Relaxed structures from a DFT study of Mn on In's site at the In core of the perfect 60° dislocation in InP (F-43m)

They can include metastable forms and reference structures, such as a clean host or a free molecule. Learned potentials proposed many of the starting structures, and made any amorphous part.

The defect in the dipole's cell (In287MnP288, charge +2, net moment 4.3 μB), relaxed in r2SCAN:
576
Lattice="19.6787 -20.5315 -0.9592 23.5939 20.5315 0.4259 0 0 16.707" pbc="T T T"
P 25.782 -0.433 -0.323
P 23.949 -3.825 -0.053
In 19.056 -2.972 -0.059
P 16.71 -3.876 0.045
In 26.364 -2.965 -0.046
P 21.72 -7.244 0.126
P 29.09 -7.185 0.145
In 24.127 -6.393 0.095
P 31.574 -3.565 0.101
P 21.509 -17.535 0.204
In 23.966 -16.655 0.196
P 24.134 -14.089 0.22
In 26.58 -13.255 0.229
P 26.642 -10.668 0.195
In 21.782 -9.808 0.199
In 29.076 -9.8 0.224
In 16.906 -6.419 0.207
In 31.517 -6.225 0.199
P 11.421 -0.679 0.177
In 16.8 -16.678 0.263
P 16.948 -14.125 0.33
In 19.344 -13.236 0.257
P 19.381 -10.679 0.259
In 14.618 -9.857 0.389
P 14.55 -7.326 0.402
In 12.058 -3.131 0.445
In 34.193 -2.894 0.407
P 12.235 -10.72 0.525
In 9.819 -6.641 0.632
P 42.136 -0.467 0.577
In 37.453 0.444 0.605
P 34.963 -0.402 0.668
P 7.404 -7.348 0.754
P 9.793 -4.149 0.791
P 37.988 2.962 0.761
In 5.351 -2.939 0.919
In 33.375 4.072 0.858
In 35.843 7.297 0.872
P 30.968 3.185 0.962
P 33.415 6.571 0.979
P 6.042 -0.45 1.122
In 8.561 0.397 1.136
In 1.317 0.464 1.095
In 28.67 7.299 1.138
In 31.009 10.666 1.094
P 9.214 2.9 1.188
P 28.623 9.833 1.19
In 11.795 3.627 1.297
P 11.774 6.263 1.268
P 26.306 6.423 1.317
In 14.191 7.217 1.332
P 14.209 9.83 1.265
P 21.486 9.813 1.346
In 16.646 10.675 1.332
In 23.882 10.692 1.308
P 23.949 13.248 1.343
P 16.725 13.259 1.33
In 26.343 14.141 1.29
In 26.451 3.884 1.397
P 19.118 6.391 1.393
In 21.522 7.253 1.38
In 19.172 14.093 1.367
P 19.399 16.656 1.431
P 26.542 16.693 1.386
In 21.857 17.544 1.432
P 14.915 -0.542 1.514
P 16.866 2.961 1.46
P 24.117 2.957 1.489
In 19.278 3.829 1.488
In 17.271 0.413 1.649
P 22.162 -0.462 1.738
P 29.316 -0.42 1.744
In 24.527 0.426 1.734
P 20.283 -3.847 2.048
In 22.668 -2.988 2.011
In 31.393 0.896 2.025
P 27.684 -3.797 2.08
In 15.504 -3.003 2.116
In 30.128 -2.901 2.135
P 25.376 -7.24 2.196
In 20.49 -6.4 2.208
In 27.798 -6.379 2.216
P 17.925 -17.571 2.341
In 20.346 -16.66 2.297
P 20.519 -14.102 2.34
In 22.936 -13.23 2.309
P 22.99 -10.664 2.289
P 30.277 -10.72 2.325
In 18.188 -9.821 2.349
In 25.412 -9.816 2.275
P 18.109 -7.272 2.295
P 32.73 -7.16 2.31
In 15.799 -13.235 2.425
P 15.805 -10.697 2.466
In 13.361 -6.498 2.504
In 35.201 -6.386 2.455
P 13.227 -3.973 2.513
P 35.387 -3.805 2.501
In 11.046 -9.92 2.632
In 37.905 -2.994 2.563
P 11.013 -7.412 2.703
P 38.546 -0.483 2.686
In 41.006 0.432 2.668
In 34.047 0.71 2.794
In 36.907 3.933 2.843
In 6.279 -6.455 2.861
In 8.765 -3.198 2.907
P 34.492 3.2 2.949
P 37.001 6.454 2.947
P 6.366 -3.918 2.987
In 32.251 7.368 3.096
P 9.527 -0.749 3.249
P 2.449 -0.434 3.179
In 4.914 0.467 3.208
P 5.474 2.995 3.242
In 29.896 4.026 3.172
P 29.867 6.535 3.234
P 32.215 9.879 3.168
In 7.982 3.801 3.271
P 8.103 6.383 3.282
In 10.566 7.193 3.342
In 13.004 10.747 3.339
In 27.448 10.699 3.294
P 13.145 2.864 3.413
P 15.456 6.378 3.437
In 25.11 7.282 3.408
P 17.863 9.814 3.426
P 25.066 9.828 3.39
In 20.283 10.667 3.436
P 27.481 13.242 3.36
In 22.778 14.111 3.439
In 13.597 0.308 3.499
P 27.632 3 3.489
In 15.571 3.798 3.518
P 22.735 6.394 3.473
In 17.881 7.239 3.473
P 20.363 13.232 3.453
P 23.007 16.668 3.513
In 25.428 17.583 3.485
P 20.524 2.967 3.597
In 22.904 3.843 3.568
P 18.54 -0.455 3.778
In 20.918 0.425 3.793
In 28.067 0.488 3.795
P 25.751 -0.48 3.854
P 23.931 -3.851 4.124
In 19.056 -2.973 4.117
In 26.343 -2.997 4.134
P 16.71 -3.875 4.221
P 21.709 -7.257 4.303
P 29.089 -7.19 4.321
In 24.116 -6.413 4.273
P 31.573 -3.573 4.281
P 21.507 -17.537 4.38
In 16.782 -16.68 4.429
In 23.964 -16.657 4.372
P 24.133 -14.091 4.397
In 26.579 -13.257 4.406
In 19.338 -13.242 4.432
P 19.374 -10.685 4.434
P 26.641 -10.671 4.371
In 21.775 -9.818 4.376
In 29.075 -9.804 4.4
In 16.909 -6.418 4.384
In 31.516 -6.231 4.377
P 11.418 -0.675 4.351
P 16.941 -14.128 4.502
In 14.624 -9.853 4.568
P 14.553 -7.322 4.579
In 12.058 -3.126 4.623
In 34.195 -2.89 4.58
P 12.244 -10.713 4.703
P 42.132 -0.466 4.75
In 9.821 -6.635 4.809
P 34.968 -0.399 4.849
In 37.453 0.441 4.781
P 7.406 -7.34 4.933
P 37.966 2.964 4.918
P 9.794 -4.144 4.97
In 5.352 -2.939 5.094
In 33.434 4.071 5.102
In 35.856 7.304 5.057
P 31.089 3.162 5.238
P 33.438 6.574 5.167
P 6.043 -0.45 5.298
In 8.563 0.396 5.312
In 1.315 0.462 5.271
In 28.659 7.337 5.341
In 31.014 10.676 5.273
P 9.216 2.901 5.364
P 11.774 6.264 5.445
P 14.209 9.83 5.442
P 28.62 9.861 5.375
In 11.797 3.627 5.475
P 26.31 6.419 5.49
In 14.193 7.217 5.51
P 21.487 9.812 5.524
In 16.646 10.676 5.509
In 23.884 10.692 5.486
P 23.95 13.247 5.519
P 16.725 13.26 5.506
In 19.172 14.094 5.544
In 26.345 14.138 5.462
P 16.866 2.961 5.639
In 26.441 3.877 5.572
P 19.119 6.391 5.572
In 21.522 7.252 5.56
P 19.399 16.658 5.607
P 26.544 16.691 5.56
In 21.858 17.545 5.609
P 14.915 -0.541 5.69
P 24.105 2.954 5.672
In 19.277 3.828 5.67
In 17.272 0.413 5.826
P 22.157 -0.467 5.916
P 29.313 -0.43 5.914
In 24.521 0.421 5.908
P 20.279 -3.85 6.226
In 22.664 -2.994 6.188
In 31.412 0.846 6.227
P 27.676 -3.81 6.257
In 15.505 -3.003 6.292
In 30.116 -2.906 6.309
P 25.371 -7.248 6.373
In 20.488 -6.403 6.386
In 27.794 -6.388 6.393
P 17.915 -17.568 6.51
In 20.339 -16.661 6.47
P 20.516 -14.103 6.515
In 22.933 -13.234 6.485
P 22.987 -10.669 6.466
P 30.276 -10.722 6.502
In 18.189 -9.822 6.527
In 25.409 -9.822 6.452
P 18.108 -7.273 6.473
P 32.73 -7.162 6.489
In 15.806 -13.235 6.604
P 15.808 -10.698 6.644
In 35.201 -6.385 6.63
In 13.363 -6.494 6.681
P 13.226 -3.969 6.691
P 35.387 -3.803 6.676
In 37.905 -2.992 6.739
In 11.05 -9.915 6.808
In 41.007 0.433 6.844
P 11.015 -7.407 6.88
P 38.55 -0.481 6.862
In 6.281 -6.448 7.038
In 34.046 0.685 7
In 36.944 3.924 7.036
In 8.767 -3.191 7.085
P 37.012 6.449 7.128
P 6.367 -3.912 7.165
P 34.551 3.166 7.162
In 29.915 4.039 7.348
In 32.258 7.376 7.272
P 32.219 9.886 7.345
P 9.531 -0.744 7.426
P 2.449 -0.436 7.355
In 4.915 0.465 7.384
P 5.473 2.993 7.418
In 7.982 3.799 7.447
P 29.872 6.547 7.416
P 8.102 6.381 7.459
In 10.565 7.192 7.519
In 13.004 10.746 7.516
In 27.444 10.717 7.476
P 27.48 13.255 7.542
P 13.148 2.864 7.591
P 15.457 6.379 7.616
In 25.115 7.279 7.583
P 17.864 9.814 7.603
P 25.068 9.828 7.568
In 20.285 10.667 7.614
P 20.364 13.233 7.629
In 22.78 14.112 7.616
In 13.594 0.306 7.675
P 27.65 3.005 7.657
In 15.575 3.798 7.699
P 22.739 6.393 7.651
In 17.883 7.239 7.652
P 23.008 16.669 7.69
In 25.43 17.579 7.662
P 20.525 2.966 7.78
In 22.905 3.84 7.753
P 18.54 -0.455 7.956
P 25.755 -0.478 8.028
In 20.919 0.423 7.971
In 28.07 0.491 7.963
P 23.931 -3.851 8.301
In 19.056 -2.974 8.295
In 26.342 -2.997 8.309
P 16.709 -3.875 8.399
In 23.963 -16.657 8.547
P 26.64 -10.673 8.548
P 21.71 -7.257 8.48
P 29.088 -7.192 8.499
In 24.116 -6.412 8.45
P 31.572 -3.573 8.455
P 11.419 -0.666 8.54
P 21.505 -17.536 8.552
In 16.8 -16.68 8.615
P 24.132 -14.092 8.573
In 26.578 -13.259 8.582
In 19.342 -13.241 8.611
P 19.376 -10.684 8.612
In 21.776 -9.818 8.553
In 29.075 -9.805 8.578
In 16.91 -6.417 8.561
In 31.515 -6.23 8.553
P 16.947 -14.127 8.682
In 14.627 -9.852 8.744
P 14.554 -7.321 8.756
In 12.06 -3.118 8.801
In 34.197 -2.897 8.761
P 12.247 -10.712 8.879
P 42.134 -0.464 8.926
In 9.823 -6.63 8.985
P 34.994 -0.416 9.042
In 37.468 0.437 8.965
P 7.407 -7.334 9.109
P 9.796 -4.14 9.146
P 37.992 2.958 9.113
In 35.862 7.304 9.231
In 5.352 -2.938 9.273
In 33.45 4.069 9.276
P 33.445 6.573 9.341
In 1.316 0.463 9.446
P 31.098 3.177 9.428
In 31.015 10.683 9.447
P 6.043 -0.45 9.477
In 8.564 0.396 9.488
P 9.214 2.901 9.542
In 28.662 7.349 9.514
P 11.773 6.264 9.622
P 14.208 9.83 9.62
P 28.621 9.871 9.553
In 26.346 14.139 9.646
In 11.795 3.626 9.65
In 26.466 3.878 9.746
P 26.317 6.42 9.666
In 14.191 7.217 9.686
In 21.528 7.251 9.738
P 21.489 9.812 9.702
In 16.645 10.677 9.684
In 23.886 10.692 9.663
P 23.951 13.248 9.697
P 16.725 13.261 9.681
In 19.172 14.095 9.719
P 26.544 16.691 9.741
P 16.876 2.964 9.821
P 19.124 6.391 9.751
P 19.399 16.659 9.783
In 21.858 17.546 9.785
P 14.917 -0.539 9.868
P 24.127 2.958 9.853
In 19.291 3.829 9.856
In 17.274 0.415 10.004
P 22.165 -0.463 10.093
P 29.317 -0.426 10.086
In 24.531 0.423 10.084
P 20.282 -3.847 10.403
P 27.679 -3.807 10.432
In 22.666 -2.99 10.364
In 31.419 0.849 10.374
In 15.506 -3.001 10.469
In 30.119 -2.902 10.481
In 20.349 -16.66 10.649
P 22.989 -10.667 10.643
In 25.411 -9.82 10.629
P 25.373 -7.245 10.55
In 20.49 -6.4 10.563
In 27.795 -6.384 10.569
P 17.93 -17.57 10.693
P 20.52 -14.102 10.694
In 22.936 -13.232 10.663
P 30.275 -10.721 10.681
In 18.191 -9.821 10.705
P 18.109 -7.272 10.65
P 32.728 -7.16 10.667
In 15.808 -13.235 10.782
P 15.809 -10.697 10.822
In 35.201 -6.389 10.808
In 13.365 -6.491 10.856
P 13.228 -3.967 10.867
P 35.389 -3.809 10.856
In 37.907 -2.994 10.917
In 11.053 -9.911 10.981
P 38.56 -0.486 11.046
In 41.014 0.432 11.024
P 11.017 -7.404 11.056
In 6.28 -6.45 11.216
In 34.048 0.678 11.174
In 36.947 3.924 11.217
P 6.368 -3.914 11.343
In 8.767 -3.192 11.263
P 34.55 3.161 11.344
P 37.014 6.448 11.305
In 32.264 7.383 11.44
P 2.447 -0.433 11.533
In 29.949 4.051 11.54
P 32.221 9.893 11.518
P 9.533 -0.746 11.605
In 4.914 0.466 11.561
P 5.471 2.994 11.595
In 7.981 3.8 11.624
P 8.101 6.382 11.636
P 29.877 6.559 11.588
In 10.564 7.193 11.696
P 25.07 9.828 11.746
In 13.003 10.748 11.693
In 27.45 10.705 11.661
P 27.483 13.246 11.724
P 13.144 2.862 11.766
P 27.681 3.014 11.841
P 15.456 6.378 11.791
P 22.747 6.393 11.831
In 17.88 7.241 11.827
In 25.122 7.281 11.758
P 17.863 9.815 11.778
In 20.283 10.669 11.789
P 20.362 13.234 11.805
In 22.778 14.113 11.793
In 25.428 17.583 11.839
In 13.592 0.303 11.851
In 15.569 3.797 11.872
In 22.95 3.843 11.946
P 23.007 16.67 11.867
P 20.558 2.974 11.966
P 18.546 -0.45 12.133
In 20.925 0.429 12.148
In 28.088 0.499 12.144
P 25.77 -0.469 12.205
P 23.937 -3.844 12.478
In 19.059 -2.969 12.472
In 26.349 -2.988 12.484
In 24.12 -6.406 12.627
P 16.712 -3.872 12.576
P 31.573 -3.564 12.631
P 21.509 -17.534 12.734
In 23.966 -16.655 12.726
P 26.641 -10.669 12.726
In 21.779 -9.814 12.73
P 21.713 -7.252 12.658
P 29.089 -7.186 12.676
In 16.911 -6.415 12.739
In 31.515 -6.223 12.732
P 11.419 -0.669 12.721
In 16.806 -16.679 12.791
P 24.134 -14.089 12.751
In 26.579 -13.255 12.76
In 19.344 -13.238 12.788
P 19.379 -10.681 12.789
In 29.075 -9.8 12.756
P 16.949 -14.126 12.86
In 14.628 -9.849 12.921
P 14.555 -7.32 12.932
In 34.196 -2.899 12.936
In 12.059 -3.121 12.978
P 12.246 -10.707 13.056
P 42.136 -0.465 13.108
In 37.469 0.436 13.142
In 9.823 -6.634 13.162
P 34.993 -0.42 13.217
P 7.407 -7.338 13.287
P 9.795 -4.144 13.324
P 37.998 2.957 13.29
In 5.351 -2.938 13.449
In 33.462 4.088 13.445
In 35.868 7.313 13.406
P 33.446 6.589 13.515
In 1.317 0.465 13.626
In 31.015 10.679 13.623
P 6.043 -0.45 13.653
In 8.564 0.396 13.666
P 9.213 2.9 13.719
In 28.686 7.323 13.709
P 28.63 9.851 13.74
P 31.039 3.396 13.751
In 11.794 3.626 13.826
P 11.773 6.263 13.798
P 26.325 6.432 13.847
P 14.208 9.83 13.796
In 23.883 10.692 13.839
In 26.343 14.142 13.821
P 19.12 6.392 13.924
In 14.191 7.217 13.862
In 21.524 7.253 13.91
P 21.486 9.813 13.876
In 16.645 10.675 13.861
P 23.949 13.248 13.873
P 16.725 13.259 13.86
In 19.171 14.093 13.897
P 26.543 16.693 13.916
P 14.915 -0.545 14.045
P 16.867 2.96 13.991
In 19.279 3.829 14.021
In 26.565 3.903 13.961
P 19.399 16.657 13.962
In 21.857 17.546 13.963
P 24.202 2.978 14.053
In 17.271 0.412 14.18
P 22.175 -0.449 14.269
P 29.345 -0.37 14.28
In 24.543 0.436 14.259
In 22.673 -2.979 14.54
P 20.288 -3.84 14.579
P 27.695 -3.78 14.609
In 15.502 -3.007 14.647
In 31.377 1.026 14.59
P 25.381 -7.233 14.727
In 20.494 -6.394 14.739
In 27.804 -6.365 14.747
In 30.136 -2.862 14.659
In 20.349 -16.658 14.828
In 22.938 -13.227 14.84
P 22.993 -10.661 14.82
In 25.415 -9.81 14.807
P 18.113 -7.268 14.827
P 32.729 -7.16 14.842
P 17.928 -17.569 14.874
P 20.522 -14.099 14.871
P 30.276 -10.72 14.856
In 18.193 -9.817 14.882
In 15.81 -13.231 14.959
P 15.81 -10.694 14.998
In 13.355 -6.506 15.034
In 35.202 -6.388 14.986
P 13.225 -3.98 15.042
P 35.386 -3.808 15.035
In 37.904 -2.996 15.095
In 11.032 -9.938 15.16
P 11.004 -7.426 15.233
P 38.555 -0.486 15.226
In 41.012 0.434 15.203
In 34.026 0.695 15.316
In 6.279 -6.452 15.394
In 8.765 -3.195 15.439
In 36.956 3.933 15.389
P 6.365 -3.915 15.519
P 34.559 3.171 15.508
P 37.013 6.455 15.482
In 32.211 7.331 15.609
P 2.448 -0.433 15.71
In 4.914 0.467 15.738
Mn 29.955 4.026 15.744
P 32.195 9.851 15.694
P 9.53 -0.749 15.783
P 5.473 2.994 15.773
In 7.982 3.801 15.802
P 8.102 6.383 15.813
P 29.849 6.373 15.764
In 27.446 10.71 15.833
P 13.143 2.862 15.942
In 10.565 7.193 15.872
In 25.115 7.281 15.936
P 25.066 9.829 15.92
In 13.004 10.747 15.869
P 27.48 13.249 15.897
In 13.595 0.306 16.029
In 15.57 3.797 16.048
P 15.455 6.378 15.967
P 22.738 6.396 16.001
In 17.88 7.24 16.002
P 17.862 9.814 15.955
In 20.283 10.668 15.966
P 20.362 13.233 15.983
In 22.778 14.112 15.969
P 23.007 16.669 16.044
In 25.427 17.583 16.016
P 20.533 2.969 16.126
P 27.834 3.103 16.089
In 22.915 3.845 16.094
P 18.543 -0.453 16.309
In 20.921 0.427 16.323
In 28.103 0.541 16.331
